H$_{3}$O⁺-promoted hydrolysis of the Ge-F bond of [GeF$_{4}$-F]⁻ in water, explicit solvation by 3 further H2O, 1 mol dm⁻³ etchant, by an associative mechanism | ωB97M-V/SMD//B3LYP-D4 (remark: this method missed its lab check; the change with temperature is unreliable) | Gibbs energy barrier at 80 °C (largest rise from the reactants or any minimum reached first) 68.5 kJ/mol | log10 of the Eyring rate per bond in s⁻¹ (80 °C, 1 mol/L of etchant) 2.7 | Gibbs energy barrier at 160 °C (largest rise from the reactants or any minimum reached first) 84.8 kJ/mol | log10 of the Eyring rate per bond in s⁻¹ (160 °C, 1 mol/L of etchant) 2.7